{"compound": "corundum (alumina)", "system": "vacancy–C complex (V(O)–C(Al)), μ_tot(q = +1) = 0 μB, μ_tot(q = 0) = 1 μB, q = +1 in a metastable atomic configuration", "method": "r2SCAN + one-dimensional multiphonon theory with HSE06 coupling", "remark": "it has rearranged away from the named sites; one charge is never the lowest (negative U); such values missed their lab check badly, and real capture can be far faster", "hole capture cross-section σ_p at 300 K via direct multiphonon emission, defect charge q = 0 before capture [cm²]": 6.1e-18}
{"compound": "monoclinic hafnium oxide", "system": "H–Nb complex (Hᵢ–Nb(Hf)), μ_tot(q = -1) = 1 μB, μ_tot(q = -2) = 2 μB, q = -1 in a metastable atomic configuration", "method": "r2SCAN + one-dimensional multiphonon theory with HSE06 coupling", "remark": "the pair isn't bound at some charges; such values missed their lab check badly, and real capture can be far faster", "direct multiphonon electron capture cross-section at 300 K, charge state -1 [cm²]": 3e-17}
{"compound": "bixbyite In2O3", "space_group": "Ia-3", "system": "Zn on In's site next to a vacancy of In, on the In site with 6 O neighbours at a mean 2.18 Å and the In site with 6 O neighbours at a mean 2.19 Å, net spin 3 μB at charge +1 and 2 μB at charge 0", "method": "HISS + one-dimensional multiphonon theory with HSE06 coupling", "remark": "the same atoms are lower as another defect; the spin is unsure; other routes probably dominate; depends on where the coupling is taken; such values missed their lab check badly, and real capture can be far faster", "direct multiphonon electron capture cross-section at 300 K, charge state +1 [cm²]": 9.4e-17}
{"compound": "HZO", "space_group": "Pc, no. 7", "system": "vacancy–Sc complex (V(O)–Sc(Hf)), at an O site coordinated by 2 Hf and 2 Zr (mean distance 2.19 Å), magnetic moment 1 μB in charge state 0 and 0 μB in charge state -1, metastable configuration in charge state 0", "method": "HSE06 + one-dimensional multiphonon theory", "remark": "such values missed their lab check badly, and real capture can be far faster", "direct multiphonon electron capture cross-section at 300 K, charge state 0 [cm²]": 3.6e-17, "direct multiphonon electron capture cross-section at 150 K, charge state 0 [cm²]": 2.7e-17, "direct multiphonon electron capture cross-section at 450 K, charge state 0 [cm²]": 5.2e-17, "direct multiphonon rate coefficient for electron capture at T = 300 K into the defect with initial charge q = 0 [cm³/s]": 3.1e-10, "activation energy of the electron capture cross-section near 300 K, charge state 0 [eV]": 0.02}
{"compound": "hafnium silicate", "space_group": "I4₁/amd, no. 141", "system": "Fe-on-Hf substitution (Fe(Hf)), net magnetization 6 μB (q = 0), 5 μB (q = -1)", "method": "HSE06 + one-dimensional multiphonon theory", "remark": "the spin is unsure; from an extrapolated curve; near or past the s-wave limit, so it only shows fast capture; such values missed their lab check badly, and real capture can be far faster", "hole capture cross-section σ_p at 300 K via direct multiphonon emission, defect charge q = -1 before capture [cm²]": 5.3e-14, "hole capture cross-section σ_p at 150 K via direct multiphonon emission, defect charge q = -1 before capture [cm²]": 1.1e-13, "hole capture cross-section σ_p at 450 K via direct multiphonon emission, defect charge q = -1 before capture [cm²]": 3.6e-14, "direct multiphonon hole capture coefficient at 300 K for the defect in charge state -1 [cm³/s]": 3.3e-07, "E_a(σ_p) near 300 K, q = -1 before capture [eV]": -0.03}
{"compound": "cubic Y2O3", "space_group": "Ia-3", "system": "Al on Y's site, on the Y site with 6 O neighbours at a mean 2.28 Å, net spin 1 μB at charge +1 and 0 μB at charge 0", "method": "HSE06 + one-dimensional multiphonon theory", "remark": "the carrier changes its orbital on the way; the host also self-traps holes; from an extrapolated curve; such values missed their lab check badly, and real capture can be far faster", "hole capture cross-section σ_p at 300 K via direct multiphonon emission, defect charge q = 0 before capture [cm²]": 2.8e-15, "hole capture cross-section σ_p at 150 K via direct multiphonon emission, defect charge q = 0 before capture [cm²]": 4.3e-15, "hole capture cross-section σ_p at 450 K via direct multiphonon emission, defect charge q = 0 before capture [cm²]": 2.1e-15, "direct multiphonon hole capture coefficient at 300 K for the defect in charge state 0 [cm³/s]": 1.9e-08, "E_a(σ_p) near 300 K, q = 0 before capture [eV]": -0.02}
{"compound": "diamond cubic silicon", "system": "Cl–Se complex (Clᵢ–Se(Si)), net magnetization 0 μB (q = +1), 1 μB (q = 0)", "method": "HSE06 + one-dimensional multiphonon theory", "remark": "it has rearranged away from the named sites; depends on the cell's size; from an extrapolated curve; other routes probably dominate; near or past the s-wave limit, so it only shows fast capture; such values missed their lab check badly, and real capture can be far faster", "direct multiphonon electron capture cross-section at 300 K, charge state +1 [cm²]": 1.2e-13, "direct multiphonon electron capture cross-section at 150 K, charge state +1 [cm²]": 1.9e-13, "direct multiphonon electron capture cross-section at 450 K, charge state +1 [cm²]": 9.3e-14, "direct multiphonon rate coefficient for electron capture at T = 300 K into the defect with initial charge q = +1 [cm³/s]": 2.5e-06, "activation energy of the electron capture cross-section near 300 K, charge state +1 [eV]": -0.02}
{"compound": "wurtzite AlN", "space_group": "P63mc", "system": "Os on Al's site, net spin 1 μB at charge +2 and 0 μB at charge +1", "method": "r2SCAN + one-dimensional multiphonon theory with HSE06 coupling", "remark": "the carrier changes its orbital on the way; from an extrapolated curve; such values missed their lab check badly, and real capture can be far faster", "hole capture cross-section σ_p at 300 K via direct multiphonon emission, defect charge q = +1 before capture [cm²]": 1.4e-21}
{"compound": "h-boron nitride", "system": "Al-on-B substitution (Al(B)), net magnetization 0 μB (q = 0), 1 μB (q = -1)", "method": "r2SCAN + one-dimensional multiphonon theory with HSE06 coupling", "remark": "one charge is never the lowest (negative U); one vibration describes it poorly; from an extrapolated curve; such values missed their lab check badly, and real capture can be far faster", "direct multiphonon electron capture cross-section at 300 K, charge state 0 [cm²]": 2.8e-19}
{"compound": "rutile tin dioxide", "space_group": "P4₂/mnm, no. 136", "system": "Ga-on-Sn substitution (Ga(Sn)), net magnetization 1 μB (q = 0), 0 μB (q = -1)", "method": "HSE06 + one-dimensional multiphonon theory", "remark": "the carrier changes its orbital on the way; other routes probably dominate; such values missed their lab check badly, and real capture can be far faster", "direct multiphonon electron capture cross-section at 300 K, charge state 0 [cm²]": 1.5e-21, "direct multiphonon electron capture cross-section at 150 K, charge state 0 [cm²]": 4.2e-22, "direct multiphonon electron capture cross-section at 450 K, charge state 0 [cm²]": 3.7e-21, "direct multiphonon rate coefficient for electron capture at T = 300 K into the defect with initial charge q = 0 [cm³/s]": 3.7e-14, "activation energy of the electron capture cross-section near 300 K, charge state 0 [eV]": 0.06}
{"compound": "InGaZnO4", "space_group": "P2/m", "system": "Li on Zn's site next to Li on Zn's site, with its cations ordered, net spin 1 μB at charge -1 and 0 μB at charge -2", "method": "HSE06 + one-dimensional multiphonon theory", "remark": "the pair isn't bound at some charges; from an extrapolated curve; other routes probably dominate; such values missed their lab check badly, and real capture can be far faster", "hole capture cross-section σ_p at 300 K via direct multiphonon emission, defect charge q = -2 before capture [cm²]": 2e-15, "hole capture cross-section σ_p at 150 K via direct multiphonon emission, defect charge q = -2 before capture [cm²]": 4.6e-15, "hole capture cross-section σ_p at 450 K via direct multiphonon emission, defect charge q = -2 before capture [cm²]": 1.2e-15, "direct multiphonon hole capture coefficient at 300 K for the defect in charge state -2 [cm³/s]": 1.6e-08, "E_a(σ_p) near 300 K, q = -2 before capture [eV]": -0.03}
{"compound": "hexagonal lanthanum oxide", "space_group": "P-3m1, no. 164", "system": "Cu-on-La substitution (Cu(La)), net magnetization 2 μB (q = +2), 1 μB (q = +1)", "method": "r2SCAN + one-dimensional multiphonon theory with HSE06 coupling", "remark": "it has rearranged away from the named sites; the same atoms are lower as another defect; one charge would lose its carrier to a band; the host also self-traps holes; from an extrapolated curve; such values missed their lab check badly, and real capture can be far faster", "hole capture cross-section σ_p at 300 K via direct multiphonon emission, defect charge q = +1 before capture [cm²]": 7.6e-20}
{"compound": "tetragonal strontium titanate", "system": "Re-on-Ti substitution (Re(Ti)), net magnetization 2 μB (q = +1), 3 μB (q = 0)", "method": "DD-r2SCAN + one-dimensional multiphonon theory with HSE06 coupling", "remark": "the carrier changes its orbital on the way; depends on the cell's size; may include a distortion of the host itself; such values missed their lab check badly, and real capture can be far faster", "direct multiphonon electron capture cross-section at 300 K, charge state +1 [cm²]": 1.2e-14}
{"compound": "disilicon dinitride oxide", "space_group": "Cmc2₁, no. 36", "system": "Cu-on-Si substitution (Cu(Si)), net magnetization 3 μB (q = 0), 2 μB (q = -1)", "method": "HISS + one-dimensional multiphonon theory with HSE06 coupling", "remark": "a real capture probably passes through an excited state; from an extrapolated curve; near or past the s-wave limit, so it only shows fast capture; depends on where the coupling is taken; such values missed their lab check badly, and real capture can be far faster", "hole capture cross-section σ_p at 300 K via direct multiphonon emission, defect charge q = -1 before capture [cm²]": 1.4e-13}
{"compound": "quartz (silica)", "space_group": "P3₂21, no. 154", "system": "H–P complex (Hᵢ–P(Si)), μ_tot(q = +1) = 1 μB, μ_tot(q = 0) = 0 μB, q = +1 in a metastable atomic configuration", "method": "HSE06 + one-dimensional multiphonon theory", "remark": "one charge is never the lowest (negative U); the carrier changes its orbital on the way; one vibration describes it poorly; from an extrapolated curve; such values missed their lab check badly, and real capture can be far faster", "hole capture cross-section σ_p at 300 K via direct multiphonon emission, defect charge q = 0 before capture [cm²]": 1.6e-15, "hole capture cross-section σ_p at 150 K via direct multiphonon emission, defect charge q = 0 before capture [cm²]": 2.3e-15, "hole capture cross-section σ_p at 450 K via direct multiphonon emission, defect charge q = 0 before capture [cm²]": 1.2e-15, "direct multiphonon hole capture coefficient at 300 K for the defect in charge state 0 [cm³/s]": 8.8e-09, "E_a(σ_p) near 300 K, q = 0 before capture [eV]": -0.02}
{"compound": "beta-gallium oxide", "space_group": "C2/m, no. 12", "system": "H–N complex (Hᵢ–N(O)), 3-fold Ga-coordinated O site, mean distance 1.87 Å, total magnetic moment 1 μB for q = +1 and 0 μB for q = 0, metastable configuration for q = 0", "method": "HSE06 + one-dimensional multiphonon theory", "remark": "one charge is never the lowest (negative U); the host also self-traps holes; such values missed their lab check badly, and real capture can be far faster", "hole capture cross-section σ_p at 300 K via direct multiphonon emission, defect charge q = 0 before capture [cm²]": 1.2e-20, "hole capture cross-section σ_p at 150 K via direct multiphonon emission, defect charge q = 0 before capture [cm²]": 3e-21, "hole capture cross-section σ_p at 450 K via direct multiphonon emission, defect charge q = 0 before capture [cm²]": 6.5e-20, "direct multiphonon hole capture coefficient at 300 K for the defect in charge state 0 [cm³/s]": 7.1e-14, "E_a(σ_p) near 300 K, q = 0 before capture [eV]": 0.09}